First-principles data

Compound, Symmetry, Case, Method, Result
monoclinic PtCu5, C2/m, under uniaxial strain of +1% in the [001] direction, r2SCAN, longest distance from Pt to its first shell of neighbours 2.699 Å; mean transverse strain -0.410 %
SnPtS2Se2, Pm, +3% biaxial strain in the (001) plane, PBE+D3(BJ), longest distance from Pt to its first shell of neighbours 2.527 Å; strain normal to the (001) plane -5.478 %
TiCo2PtSi4, Pm, -3% uniaxial strain along [100], PBE, longest distance from Pt to its first shell of neighbours 2.901 Å; mean transverse strain 1.664 %
orthorhombic FeCo5Pt6, Cmmm, under biaxial strain of +1.5% in the (001) plane, PBE, longest distance from Pt to its first shell of neighbours 2.753 Å; strain normal to the (001) plane -0.853 %